DFT results

Compound & Symmetry & Functional & Mean atomic volume [Å^3/atom] \\
\hline
Ti$_7$NbN$_8$ & Fm$\bar{3}$m, cubic & r2SCAN meta-GGA & 9.7 \\